Task: estimate the PBEsol result for a Zn substitutional on Ga (site 2 of 3) in Ba₂In₃Ga₄Sn (No. 21) (1/12 substitution).
Answer: substitution energy 0.16 eV

Task: estimate the HSE06 result for neutral antisite Cu on the Rh sublattice in RhCu (No. 129) (supercell of 32 atoms, under rhodium-rich conditions) (remark: doubtful: it includes the strain energy of another functional's geometry).
Answer: E_f 0.13 eV

Q: What does HSE06 give for a Ba substitutional on W in hexagonal WSi₂ (No. 180) (1/9 substitution)?
A: The theoretical E_LUMO − E_HOMO is 0.000 eV.

Task: estimate the rVV10 result for a nanosheet of HMnCl₃ (No. 2) (thickness 1 layer) (remark: not the ground state).
Answer: E_vac − E_VBM 6.05 eV

Q: What does SG4 give for the (010) face of TiW₂AgAl₅ (No. 42) (13.5-Å-thick slab)?
A: The D(E) averaged from about 0.2 eV below to about 0.2 eV above E_F is 0.701 states/eV per atom.

Q: What does HSE06 give for the (010) face of In₅N₂AsSb₂ (No. 8) (8.0-Å-thick slab)?
A: The theoretical VBM–CBM gap is 0.97 eV.

Q: What does HISS give for the (110) face of Sc₄AuSe₃ (No. 13) (9.8-Å-thick slab)?
A: The theoretical VBM–CBM gap is 0.00 eV.

Task: estimate the PBEsol result for the (112̄0) face of HfAuAl (No. 187) (8.8-Å-thick slab).
Answer: specific surface energy 1.91 J/m2

Task: estimate the r2SCAN result for ordered Hg₀.₅Zn₀.₅SnSb₂ (No. 40).
Answer: formation energy -0.02 eV/atom

Q: What does PBEsol give for a neutral S monovacancy (site 5 of 8) in CaSb₂S₄ (No. 1) (28-atom supercell)?
A: The average outward displacement of the defect's nearest neighbors is -0.023 Å and the largest displacement of a host atom is 1.254 Å.

Q: What does PBEsol give for a film with its surfaces parallel to the (100) planes of MoRu₂Ni (film thickness ca. 8 Å, Miller–Bravais indices {11-20} in the hexagonal parent, Co substitution at the outermost Ni positions)?
A: The D(E) averaged from about 0.2 eV below to about 0.2 eV above E_F is 1.205 states/eV per atom, the spin polarization ratio near the Fermi energy is -7.53 % and the maximum local spin moment is 1.428 μ_B.

Task: estimate the r2SCAN result for ZrWTi₃C₅ (No. 160).
Answer: D(E) averaged from about 0.4 eV below to about 0.4 eV above E_F 0.243 states/eV per atom